First-principles data

When iridium at the carbon position in 4H-carborundum (4H, C(k) site, q = +1, free-carrier scattering neglected, directionally averaged) is calculated with PBEsol (partly with r²SCAN force constants) + T-matrix and Boltzmann transport (remark: the same calculation in r2SCAN missed its lab check on dopants that give free carriers; the defect's scattering is probably a little low; rough, as it's largely extrapolated to long waves; from a small supercell, whose images affect the defect strongly), the lattice thermal conductivity at 300 K (1e21 defects/cm³) is 29.9 W/(m K).